At the DFT (LDA) level, Ge-doped tetragonal ZrO2 (P42/nmc) with 6.25% of the cation sites substituted (εxx = εyy = 0% referred to the polar phase's (111) plane, this phase's own lowest-energy orientation, one SQS realization, Zr30Ge2O64) (remark: not checked against measurements) shows a smallest of the three pseudocubic lattice parameters of 5.017 Å, a middle pseudocubic lattice parameter of 5.036 Å and a longest pseudocubic lattice constant of 5.131 Å.
According to optB88-vdW//rev-vdW-DF2, the elementary step *MoI4 → *MoI3 + *I on tetragonal-phase MoSi2(110) with mixed Mo/Si termination (remark: the same calculation in rev-vdW-DF2 missed its lab check; the saddle has no imaginary mode on a rigid slab) has an activation energy from the adsorbed reactant of 0.47 eV and an ETS − E(gas-phase reactant) of -5.43 eV.
According to r²SCAN+rVV10, a 6-atom gold cluster on oxygen-covered Ru(0001) (1/4 monolayer, hcp hollows, 2×2) (unreacted adsorbed state) (remark: this method missed its lab check; a larger cell may hold a lower, longer shape; the slab's magnetism may be an artefact) has an energy of the heaped or upright form less the flat-lying form of 0.34 eV.
At the ωB97M-V/SMD//B3LYP-D4 level, the third intermediate in the aqueous cleavage of the Si-O bond of SiF3-OSi(OH)3 (a cluster model of SiO2) by NH2O⁻ (3 further explicit waters, etchant at 1 mol/L, associative path; at this point: adduct) shows a Wiberg bond order (WBO) of the silicon–oxygen bond to the leaving group of 0.55, an IAO atomic charge at the Si centre of 1.91 e and an IAO-derived partial atomic charge on the O being displaced of -1.05 e.
At the r²SCAN+rVV10 level, acetone adsorbed on bare Co(0001) (non-dissociative adsorption, θ = 1.19 nm⁻²) shows a substrate deformation energy E_def,sub of 0.16 eV, a ΔE_def of the adsorbate of 1.41 eV, an adsorbate-surface interaction energy E_int at the adsorbed geometry of -2.76 eV and a change in nonlocal dispersion energy on adsorption of -0.43 eV.
At the HSE06 on r²SCAN geometries level, an O atom (bonded to 1 In, 1 Ga and 1 Zn at 1.84 to 2.25 Å) in amorphous In-Ga-Zn-O (In:Ga:Zn = 3:1:2) (pristine, quenched model 5) (remark: such values missed their lab check; a learned potential made the glass; the sign means little, as η is near 1) shows an oxygen-17 quadrupolar coupling C_Q of -3.58 MHz.
According to HISS, a vacancy of N next to a vacancy of Si in β-Si3N4 in P63/m (on the N site with 3 Si neighbours at a mean 1.73 Å, net spin 1 μB at charge -2 and 0 μB at charge -3) (remark: one charge is never the lowest (negative U); from an extrapolated curve; such barriers missed their lab check, and real ones can be far lower) has a classical barrier for hole capture at charge state -3 (configuration-coordinate diagram) of 1.31 eV.
According to r²SCAN with half a core hole, an O atom (neighbours Zn at 2.02 Å (which has 4 O), Zn at 2.06 Å (4 O), In at 2.20 Å (6 O)) in amorphous In-Ga-Zn-O (In:Ga:Zn = 5:1:3) (defect-free, melt-quenched sample 3, broadened by 1 eV, energy scale aligned to the experimental peak of ZnO) (remark: such values missed their lab check; a learned potential made the glass) has an O K-edge onset energy (σ = 0.25 Mb) of 530.57 eV, a centroid energy of the O K-edge absorption spectrum between 528 and 548 eV of 538.24 eV, a photon energy of the 1st of 4 absorption maxima at the oxygen K edge of 533.5 eV, an energy of the 2nd of 4 peaks in the O K-edge XANES of 536.5 eV, an O K-edge XAS peak energy E_peak (3rd of 4) of 540.9 eV and an O K-edge NEXAFS peak position (4th of 4) of 543.9 eV.